Computed values

Q: What does optB88-vdW give for S2Se2SnTi in Pm, monoclinic (at 6 GPa)?
A: The density of states within about 0.2 eV of the Fermi level is 0.260 states/eV per atom.

Q: What does GFN1-xTB (tight binding) give for Si3C in C2/m (+0.75% biaxial strain in the (001) plane)?
A: The density of states within about 0.2 eV of the Fermi level is 0.324 states/eV per atom, the energy relative to the unstrained cell is 0.964 meV/atom and the mean in-plane stress, positive in tension is 1.286 GPa.

Task: estimate the DFT-PBEsol result for SrZn2 in P4/nmm, tetragonal (lattice fixed to that of SrAl2).
Answer: density of states within about 0.2 eV of the Fermi level 0.690 states/eV per atom, Drude plasma energy (mean over directions) 4.478 eV, Drude plasma energy (in the basal plane) 5.172 eV, Drude plasma energy (along c) 2.579 eV, resistivity times mean free path, ρλ (mean over directions) 14.20 10⁻¹⁶ Ω m² and resistivity times mean free path, ρλ (in the basal plane) 10.68 10⁻¹⁶ Ω m²

Task: estimate the DFT-PBEsol result for Ag4AlGaPd2 in P-6m2, hexagonal.
Answer: density of states within about 0.2 eV of the Fermi level 0.393 states/eV per atom, shear modulus (Hill average) 29.37 GPa, Young's modulus (Hill average) 81.52 GPa, elastic constant C11 171.4 GPa, elastic constant C12 120.2 GPa and elastic constant C13 85.02 GPa

Q: What does vdW-DF-cx give for InY2Zn in Fm-3m, cubic (+0.5% isotropic strain within the (110) plane)?
A: The density of states within about 0.2 eV of the Fermi level is 0.748 states/eV per atom and the mean Fermi velocity is 3.164 10⁵ m/s.

Task: estimate the HSE12s result for NbIr in P4/mmm.
Answer: density of states within about 0.2 eV of the Fermi level 0.691 states/eV per atom and mean Fermi velocity 7.101 10⁵ m/s

Q: What does BEEF-vdW give for TaRu2Si in P4/mmm?
A: The density of states within about 0.2 eV of the Fermi level is 0.663 states/eV per atom and the mean Fermi velocity is 4.479 10⁵ m/s.

Q: What does DFT (r2SCAN) give for ordered In0.5Al0.5Se in P-1, triclinic (lattice fixed to that of InAlS2)?
A: The density of states within about 0.2 eV of the Fermi level is 0.035 states/eV per atom.

Task: estimate the r2SCAN+SOC result for AsGaInN in Pmn21, orthorhombic (-3% isotropic strain within the (001) plane).
Answer: density of states within about 0.2 eV of the Fermi level 0.021 states/eV per atom, energy relative to the unstrained cell 14.81 meV/atom and mean in-plane stress, positive in tension -4.353 GPa

Task: estimate the hybrid DFT (HSE06) result for ZnAsTe in Pmn21.
Answer: density of states within about 0.2 eV of the Fermi level 0.355 states/eV per atom

Q: What does r2SCAN+SOC give for FeGeLa in I41md, tetragonal (remark: not the ground state)?
A: The density of states within about 0.2 eV of the Fermi level is 0.643 states/eV per atom, the largest spin moment on one atom is 2.894 μB and the largest orbital moment on one atom, in size is 0.067 μB.

Task: estimate the AM05 result for CMoO2Ta2 in Pm, monoclinic.
Answer: density of states within about 0.2 eV of the Fermi level 0.511 states/eV per atom

Q: What does hybrid DFT (HSE06) give for Mo2N in R-3m, rhombohedral?
A: The density of states within about 0.2 eV of the Fermi level is 0.387 states/eV per atom and the mean Fermi velocity is 4.992 10⁵ m/s.

Q: What does DFT-PBEsol give for CuGaSn in F-43m, cubic?
A: The density of states within about 0.2 eV of the Fermi level is 0.357 states/eV per atom, the mean Fermi velocity is 11.59 10⁵ m/s, the shear modulus (Hill average) is 22.71 GPa, the Young's modulus (Hill average) is 62.24 GPa, the elastic constant C11 is 112.5 GPa and the elastic constant C12 is 63.63 GPa.

Task: estimate the DFT-PBEsol result for ordered NdP0.5Sb0.5 in P4/mmm, tetragonal (lattice fixed to that of La2PSb) (remark: doubtful).
Answer: density of states within about 0.2 eV of the Fermi level 2.483 states/eV per atom

Task: estimate the r2SCAN+rVV10 result for LaAuGa6 in P4/mmm (-1% biaxial strain in the (100) plane).
Answer: density of states within about 0.2 eV of the Fermi level 0.242 states/eV per atom

Q: What does DFT (r2SCAN) give for F6FeSn in R-3, rhombohedral?
A: The density of states within about 0.2 eV of the Fermi level is 0.634 states/eV per atom, the spin polarisation near the Fermi level is -98.18 % and the largest spin moment on one atom is 3.627 μB.

Q: What does HISS give for Au2B in Pnnm, orthorhombic?
A: The density of states within about 0.2 eV of the Fermi level is 0.224 states/eV per atom.

Task: estimate the DFT (LDA) result for AlInPSb in R3m, rhombohedral (lattice fixed to that of GaAlPSb).
Answer: density of states within about 0.2 eV of the Fermi level 0.116 states/eV per atom

Q: What does hybrid DFT (HSE06) give for anti-ThCr2Si2-type BiEr2O2?
A: The density of states within about 0.2 eV of the Fermi level is 0.096 states/eV per atom, the spin polarisation near the Fermi level is 0.02 % and the largest spin moment on one atom is 2.966 μB.

Q: What does DFT (LDA) give for GaTi3Zn2 in P-3m1, trigonal (lattice fixed to that of Sc3Zn2Ga)?
A: The density of states within about 0.2 eV of the Fermi level is 1.077 states/eV per atom.

Task: estimate the DFT-PBEsol result for SrCa2LaRh in P4/mmm.
Answer: density of states within about 0.2 eV of the Fermi level 0.856 states/eV per atom, shear modulus (Hill average) 16.79 GPa, Young's modulus (Hill average) 42.71 GPa, elastic constant C11 52.03 GPa, elastic constant C12 15.22 GPa and elastic constant C13 19.34 GPa

Task: estimate the DFT (r2SCAN) result for AgBO4Pb in I-4, tetragonal.
Answer: density of states within about 0.2 eV of the Fermi level 0.257 states/eV per atom

Task: estimate the WC result for MoNb3Ru2 in P4/mmm, tetragonal (remark: doubtful).
Answer: density of states within about 0.2 eV of the Fermi level 0.799 states/eV per atom

Q: What does DFT-PBEsol give for Ba5In in P4/mmm (+1.2% biaxial strain in the (100) plane)?
A: The density of states within about 0.2 eV of the Fermi level is 1.500 states/eV per atom, the energy relative to the unstrained cell is 1.113 meV/atom and the mean in-plane stress, positive in tension is 0.294 GPa.

Q: What does DFT (LDA) give for Al2CuMo in Pmmm, orthorhombic?
A: The density of states within about 0.2 eV of the Fermi level is 0.547 states/eV per atom and the mean Fermi velocity is 5.098 10⁵ m/s.

Task: estimate the r2SCAN-L result for CGa2LaRu2 in P4/mmm, tetragonal.
Answer: density of states within about 0.2 eV of the Fermi level 0.570 states/eV per atom

Task: estimate the BEEF-vdW result for AlAs2In3Sb2 in R3m, rhombohedral (-2.4% isotropic strain within the (0001) plane).
Answer: density of states within about 0.2 eV of the Fermi level 0.051 states/eV per atom, energy relative to the unstrained cell 10.56 meV/atom and mean in-plane stress, positive in tension -2.280 GPa

Q: What does r2SCAN+SOC give for CuHfSi2 in P4/nmm, tetragonal (+2.4% isotropic strain within the (001) plane)?
A: The density of states within about 0.2 eV of the Fermi level is 0.400 states/eV per atom, the energy relative to the unstrained cell is 12.69 meV/atom and the mean in-plane stress, positive in tension is 5.441 GPa.

Q: What does hybrid DFT (HSE06) give for C3GeSi4 in P-43m, cubic (at 6 GPa)?
A: The density of states within about 0.2 eV of the Fermi level is 0.068 states/eV per atom.

Task: estimate the GFN1-xTB (tight binding) result for CGeSi2 in Pmn21, orthorhombic.
Answer: density of states within about 0.2 eV of the Fermi level 0.078 states/eV per atom

Q: What does optB86b-vdW give for NiAs-type CrTe in P63/mmc?
A: The density of states within about 0.2 eV of the Fermi level is 0.682 states/eV per atom, the spin polarisation near the Fermi level is 39.49 % and the largest spin moment on one atom is 3.422 μB.
In the lab, it shows an ordered moment of 2.45 μB (NiAs type, for Cr).